DFT results

formula & symmetry & case & method & remark & result \\
\hline
perovskite-structured CaTiO₃ with 1 vacancy on the Ca sublattice and 1 on the O sublattice per 8 f.u. & - & lowest arrangement found, stress-free & LDA & not checked against measurements & energy relative to 0.875 perovskite CaTiO3 + 0.125 rutile TiO2 300.4 meV per formula unit \\
SiO₂ (amorphous, 4.1 surface OH per nm²) & - & F atom (bonded to Si) of intact adsorbed SiF2, coverage 0.69 per nm² & PBEsol ΔSCF on r²SCAN+rVV10 geometries & not checked against measurements; one small patch, and a learned potential made the glass; the surface is metastable, as it has a lower form; at best metastable, as a reacted form is lower & F 1s core-level shift (CLS) from the line of F bound to Si in gas-phase SiF₂ -2.02 eV \\
the gas-phase dissociative ionization e⁻ + Al(PH3) → Al⁺ + PH3 + 2 e⁻ & - & - & r²SCAN-D4//ωB97X-D3(BJ) & not checked against measurements & minimum energy thermochemically required for the reaction at 0 K 6.62 eV \\
Ta & P42/mnm & Cu on Ta's site, the lowest of the inequivalent sites & r²SCAN & not checked against measurements & solution energy of Cu relative to bulk Cu 0.28 eV \\
gas-phase dissociative ionization e⁻ + Zr(MeCp)Me → Zr(MeCp) + CH3⁺ + 2 e⁻ & - & - & PBE0-D3(BJ)//ωB97X-D3(BJ) & not checked against measurements; a ground state's spin is unsure & minimum energy thermochemically required for the reaction at 0 K 12.95 eV \\
an isolated pair of neutral Tc and W atoms & - & lowest electronic state found, relative to the separate atoms & scalar-relativistic PBE0 & not checked against measurements & interaction potential at an internuclear distance of 0.35 Å 10599.3 eV; interaction potential at an internuclear distance of 0.4 Å 7254.1 eV; interaction potential at an internuclear distance of 0.45 Å 5058.5 eV; interaction potential at an internuclear distance of 0.5 Å 3555.7 eV; interaction potential at an internuclear distance of 0.6 Å 1885.4 eV; interaction potential at an internuclear distance of 0.7 Å 1073.3 eV \\
TiN(100) (clean surface) & - & reaction RuCp2 → C10H9Ru* + H* (by C-H scission, on the surface's metal atoms; RuCp2 = bis(cyclopentadienyl)ruthenium) at a full inhibitor layer of acetic acid (bound by AcOH → C2H3O2* + ½ H2; 5.6 per nm²), less one molecule per cell,, 1.78 nm² cell & rev-vdW-DF2//r²SCAN+rVV10 & not checked against measurements; other bonds change too & reaction energy before product desorption, relative to the separated reactants 0.81 eV \\
amorphous multicomponent oxide with In, Ga and Zn cations in a mole ratio of 1:1:4 & - & Zn atom (bonded to 4 O; 2.90 Å from the defect) at interstitial H (charge -1; as H on metal; nearest metals Zn at 1.6 Å, Zn at 1.9 Å, Zn at 2.6 Å, Zn at 2.8 Å and Zn at 2.9 Å) & HSE06 on r²SCAN geometries & such values missed their lab check; a learned potential made the glass; usually not the lowest form at this charge; includes a lasting rearrangement of the glass & ⁶⁷Zn quadrupolar coupling constant C_Q 23.2 MHz \\
unpassivated (111)-oriented CoSi₂ with a terminal Si-Co-Si trilayer & - & butanethiol adsorbed, 1.10 nm² cell & RPBE//r²SCAN+rVV10 & not checked against measurements & molecular adsorption energy (negative if bound) -0.16 eV \\
gaseous SnH2(OMe) & - & name: dihydrido(methoxo)tin & PBE0-D3(BJ)//ωB97X-D3(BJ) & not checked against measurements & ionisation energy (vertical) 8.18 eV; IE_ad 7.33 eV; VEA 1.40 eV; adiabatic electron affinity 2.12 eV; VDE (anion) 2.67 eV \\
a-Al₂O₃ with an OH site density of 7.2 sites/nm² & - & reaction WCl5 → WCl4* + Cl*, 1.11 nm² cell & rev-vdW-DF2//r²SCAN+rVV10 & r2SCAN+rVV10 missed its lab check on barriers; a higher saddle may lie on the way; an unconfirmed saddle; one patch of a glass that a learned potential made; other bonds change too; the slab has a lower form & transition-state energy relative to the separated reactants -1.46 eV \\
a single Pd adatom on bare θ-TaN(0001), ending in Ta & - & - & rev-vdW-DF2 & - & d(ad–Ta), shortest, most stable site 2.61 angstrom; adsorption height at the most stable site, measured from the clean surface's topmost atom 1.98 angstrom; atoms-in-molecules (AIM) charge at the lowest-energy site -0.70 e; abs(μ_spin) on the adatom (Hirshfeld, lowest site) 0.00 μB \\
clean GaAs(001)-β2(2×4) & - & reaction PH2C(CH3)3(g) → PHC(CH3)3* + H* (dissociative adsorption; PHC(CH3)3 goes to the Ga atom and H to the As atom) at a threefold atom at the trench's edge and the dimer atom that it bears (bare Ga and bare As), 2.55 nm² cell & r²SCAN+rVV10 & - & product-state bond length of the newly formed P–Ga bond 2.34 angstrom; product-state bond length of the newly formed H–As bond 1.51 angstrom \\
(0001) surface of β-Si₃N₄ with 6.0 OH and 6.0 NH groups per square nanometre & - & reaction O-H* + Hf(MeCp)2Me2 → O-Hf(MeCp)2Me* + CH4 (Hf(MeCp)2Me2 = dimethylbis(methylcyclopentadienyl)hafnium), 1.50 nm² cell, gas at 10 Pa & transition-state theory on r²SCAN+rVV10 & this method missed its lab check on sticking probabilities; the slab has a lower form & Arrhenius E_a of the reaction from the adsorbed state at 250 °C 0.44 eV; log10(A / s⁻¹) for the reaction from the adsorbed state at 250 °C 12.4; log10 of the forward rate constant from the adsorbed state (s⁻¹) at 250 °C 8.2; log k_b (base 10, backward reaction, s⁻¹) at 250 °C -10.2; log10 of the reactive uptake coefficient at 250 °C -3.2 \\
one Fe atom on defect-free freestanding single-layer 1T-PtSe₂ & - & at the transition state for passing through & r²SCAN+rVV10 & the spin state depends on the k-mesh & Hirshfeld magnetic moment of Fe 3.48 μB; total magnetisation 4 μB \\
amorphous MoO3 with 4.1 OH per nm² (a model of molybdenum's native oxide) & - & reaction Ru(acac)2(CO)2 → Ru(acac)2(CO)* + CO (Ru(acac)2(CO)2 = bis(acetylacetonato)dicarbonylruthenium), 1.46 nm² cell, gas at 10 Pa & transition-state theory on optB88-vdW//r²SCAN+rVV10 & r2SCAN+rVV10 missed its lab check on sticking probabilities; an upper limit; from a constrained structure, not a true saddle; its electronic state is in doubt; one patch of a glass that a learned potential made; with estimated vibrations & log10 of the forward rate constant from the adsorbed state (s⁻¹) at 250 °C -5.4 \\
a-InGaZnO₄ model prepared by cooling at 3 K/ps & - & O atom (neighbours Ga at 1.88 Å (which has 4 O), Ga at 1.94 Å (4 O), Zn at 2.18 Å (4 O), In at 2.31 Å (5 O); 2.68 Å from the defect) at an O vacancy (charge +2; the missing O was bonded to 1 In, 2 Ga and 1 Zn; nearest metals In at 2.2 Å, Zn at 2.4 Å, Ga at 2.5 Å, Ga at 2.8 Å and In at 3.1 Å), 1 eV broadening, energy scale calibrated to ZnO's measured peak & r²SCAN with a full core hole & such values missed their lab check; a learned potential made the glass & leading-edge position of the O K-edge XAS at σ_abs = 0.25 Mb 532.43 eV; O K-edge absorption centroid position in the 528–548 eV window 538.59 eV; position of the 1st of 3 absorption peaks at the O K edge 534.5 eV; O K-edge XAS peak position (peak 2 of 3) 538.4 eV; O K-edge XANES peak position (peak 3 of 3) 543.2 eV \\
a-HfO₂ with an OH site density of 6.7 sites/nm² & - & H2 adsorbed on a full inhibitor layer of butylphosphonic acid (bound by BuPO3H2 + OH* → PC4H10O3* + H2O; 3.3 per nm²), 1.19 nm² cell & transition-state theory on rev-vdW-DF2//r²SCAN+rVV10 & r2SCAN+rVV10 missed its lab check on layers' densities and losses; one patch of a glass that a learned potential made & log10 k_des (k_des in s⁻¹) for desorption of the intact molecule at 150 °C 11.9; log10 k_des (k_des in s⁻¹) for desorption of the intact molecule at 250 °C 11.8; log10 k_des (k_des in s⁻¹) for desorption of the intact molecule at 350 °C 11.6; log10 k_des (k_des in s⁻¹) for desorption of the intact molecule at 450 °C 11.5 \\
an adlayer of NH3 on Si-terminated NiSi2(111) & - & 1.15 nm² cell & harmonic free energies on RPBE//rev-vdW-DF2 & not checked against measurements; rough, and ignores reactions & thermodynamic equilibrium coverage (T = 200 °C, p = 10 Pa NH₃) 0.0 per nm²; thermodynamic equilibrium coverage (T = 300 °C, p = 10 Pa NH₃) 0.0 per nm²; thermodynamic equilibrium coverage (T = 400 °C, p = 10 Pa NH₃) 0.0 per nm² \\
Se-substitutional Br in freestanding ML 1T-HfSe₂ & - & - & dielectric-dependent range-separated hybrid r²SCAN & a shallow level, mostly set by the cell's size; depends on the cell's size; such values missed their lab check & transition level ε(+/0) measured from the VBM 1.49 eV; transition level ε(+/0) measured down from the CBM 0.57 eV; (+1/0) charge transition level relative to the vacuum level -5.01 eV \\
bare (110) face of tungsten & - & reaction C4H12NSi* + H2O → C4H13NOSi + H* at a full inhibitor layer of bis(dimethylamino)dimethylsilane (bound by SiMe2(NMe2)2 → SiC4H12N* + C2H6N*; 1.3 per nm²), 1.48 nm² cell, gas at 10 Pa & transition-state theory on optB88-vdW//r²SCAN+rVV10 & r2SCAN+rVV10 missed its lab check on layers' densities and losses & Arrhenius E_a of the reaction from the adsorbed state at 250 °C 0.11 eV; log10 of the forward rate constant from the adsorbed state (s⁻¹) at 250 °C 11.6; log k_b (base 10, backward reaction, s⁻¹) at 250 °C 4.6; E_a for desorption of the gaseous product (Arrhenius, 250 °C) 1.23 eV; common logarithm of k_des in s⁻¹ for the volatile product at 250 °C 8.0; log10 of the reactive uptake coefficient at 250 °C -3.6 \\
aqueous 1:1 reaction of [In(H₂O)₆]³⁺ with the SO₃²⁻ anion yielding [In(SO₃)(H₂O)₅]⁺ plus H₂O & - & ligand, in any protonation state: sulfite & r²SCAN-D4/SMD//B3LYP-D4 with 12 explicit outer waters & the same calculation in ωB97M-V/SMD missed its lab check; the method's mean absolute error on like measurements is 1.9 log units & log10 of the stability constant at 25 °C 8.6 \\
Si(100)-(2×1), with one Cl on each dimer atom & - & etch step (*Si)2(*SiCl)SiCl + HCl(g) → (*Si)(*SiCl)SiCl2 + *SiH (HCl breaking the Si-Si back bond), 1.18 nm² cell & r²SCAN+rVV10 & - & length of the Si–Cl bond formed in the reaction, in the product geometry 2.06 angstrom; length of the Si–H bond formed in the reaction, in the product geometry 1.49 angstrom \\
bare (0001) face of ruthenium & - & reaction HfCl4 → HfCl3* + Cl* at a full inhibitor layer of ethanol (bound by EtOH → C2H5O* + ½ H2; 5.7 per nm²), 1.57 nm² cell & rev-vdW-DF2//r²SCAN+rVV10 & not checked against measurements; a higher saddle may lie on the way; from a constrained structure, not a true saddle; the inhibitors move aside, over an unknown barrier; the top may be a constrained point on the way into the layer & transition-state energy relative to the separated reactants 0.29 eV; ΔE‡ shift of the TS level by the inhibitor (inhibited − uninhibited, best site on each) 2.61 eV \\